ωB97M-V/SMD//B3LYP-D4 predicts that the cleavage of the Si–C bond in SiF$_{3}$-CH$_{2}$CH$_{2}$SiH$_{3}$ (model cluster for SiC or SiCO) by aqueous HF$_{2}$⁻ (associative pathway, 3 additional explicit waters, etchant concentration 1 mol/L) (remark: this method missed its lab check) has an electronic energy of the reactant complex relative to the separated reactants of -28.5 kJ/mol, an electronic energy of the first transition state relative to the separated reactants (Si-F forms) of -30.9 kJ/mol, an electronic energy of the first intermediate relative to the separated reactants (adduct) of -63.4 kJ/mol, an electronic energy of the second transition state relative to the separated reactants (Si-F forms and H transfer) of -35.6 kJ/mol, an electronic energy of the second intermediate relative to the separated reactants (adduct) of -51.3 kJ/mol and an electronic energy of the third transition state relative to the separated reactants (Si-C breaks and H transfer) of 37.6 kJ/mol.

PBEsol predicts that the band of the C-N stretch of N bonded to C and Mo (mixed with the rock of CH3 bonded to C; skeletal bend at C bonded to three C and N; the lower in wavenumber of 2 such; one mode per cell) at the reacting site after the step N-H* + Mo(NtBu)2(NMe2)2 → N-Mo(NtBu)2(NMe2)* + HNMe2 on β-Si$_{3}$N$_{4}$(0001) with 6.0 NH$_{2}$/nm² and 6.0 NH/nm² (computational cell 1.5 nm² in area) (remark: the product may have lower forms) has a mean length of the stretching bonds of 1.449 Å.

HISS predicts that N on O's site near the interface of amorphous HfO2 on amorphous InGaZn4O7 (0.5 Å into the amorphous InGaZn4O7 from interface 1) (remark: one site in one model; a metastable level in HSE06; the glass itself may hold the carrier; the defect moves or rebonds away from this site; its depth differs with its charge; the same calculation in HSE06 missed its lab check) has a transition level above valence band of amorphous InGaZn4O7 (+3/+2) of 2.99 eV.

rev-vdW-DF2 gives the CH$_{2}$C(OH)CHCO adsorbate on Rh(100) a shortest bond from adsorbate C to surface Rh of 2.00 Å, a shortest bond from adsorbate O to surface Rh of 2.19 Å, a longest C-C bond length within the adsorbate of 1.47 Å and a longest C-O bond length within the adsorbate of 1.40 Å.

LC-ωPBE-D3(BJ)/SMD//B3LYP-D4 gives the aqueous etch step in which the Si-O bond of the Al-silicate cluster Si(OH)$_{3}$-OAl(OH)$_{2}$(H$_{2}$O) is acid-hydrolyzed with H$_{3}$O⁺ (associative pathway, 3 additional explicit waters, etchant concentration 1 mol/L) (remark: this method missed its lab check; includes the metal's uptake of water; the metal may hold too few waters; forms with a further bridge, which can be much lower, were left out) a Gibbs energy of the product complex relative to the separated reactants (25 °C) of 5.8 kJ/mol.

HSE06 on r2SCAN geometries gives an O atom (bonded to 3 In at 2.05 to 2.26 Å) in amorphous In-Ga-Zn oxide (In:Ga:Zn = 5:1:3) (defect-free, quenched sample 5) (remark: such values missed their lab check; a learned potential made the glass) a quadrupole coupling C_Q of ¹⁷O of 5.05 MHz.

RPBE//rev-vdW-DF2 predicts that Ni(CH$_{2}$CHCH$_{2}$)$_{2}$ on Ni-terminated δ-Ni$_{2}$Si(100), axes b < a < c (remark: the same calculation in rev-vdW-DF2 missed its lab check on binding energies) has a harmonic free energy of adsorption at 10 Pa (200 °C) of 0.00 eV, a harmonic free energy of adsorption at 10 Pa (300 °C) of 0.28 eV and a harmonic free energy of adsorption at 10 Pa (400 °C) of 0.57 eV.

B3LYP-D4/C-PCM with no outer waters gives the [Pb(C$_{2}$O$_{4}$)(OH)(H$_{2}$O)]⁻ anion in water (distorted seesaw, singlet, ligand bound by 2 carboxyl O; ligand, in any protonation state: oxalate) a O-H bond length of the most positive H of 0.970 Å, a zero-point energy of 158.3 kJ/mol and a coordination number of Pb of 4.

HSE06 ΔSCF predicts that an O atom (bonded to 3 Zr at 2.03 to 2.19 Å; 2.3 Å from the defect's centre; 1.5 Å into the amorphous ZrO2 from the interface) at an O vacancy (charge 0; 0.1 Å into the amorphous Al2O3 from the interface) in a stack of amorphous ZrO2 on amorphous Al2O3 (remark: atoms' shifts narrowly missed their lab check; one small model of the interface) has a core-level O 1s binding-energy shift (relative to the mean line inside the amorphous ZrO2 without the defect) of -0.39 eV.

HSE06 on r2SCAN+rVV10 geometries gives layered hexagonal Al$_{0.75}$Sc$_{0.25}$N alloyed with Ca and Si (4.17% and 4.17% of the cation sublattice, respectively), flat layers imposed (fully relaxed, single Al$_{32}$Sc$_{12}$Si$_{2}$Ca$_{2}$N$_{48}$ SQS) (remark: not checked against measurements) a highest filled level relative to the wurtzite phase's (aligned at the anions) of 0.91 eV and a lowest empty level relative to the wurtzite phase's (aligned at the anions) of -0.20 eV.

DD-RSH-CAM predicts that interstitial Fe in ZnTe in F-43m (remark: a lower state may be missing; spin-orbit coupling matters here, and is left out; less sure for a partly filled d or f shell; this method missed its lab check) has a transition level above valence band (+2/+1) of 1.29 eV and a transition level below conduction band (+2/+1) of 1.52 eV.

r2SCAN with HSE06 band edges predicts that the nitrogen interstitial in rutile germanium oxide in P4$_{2}$/mnm, no. 136 (remark: a lower state may be missing; a further charge may be stable) has a highest stable charge of 3 e.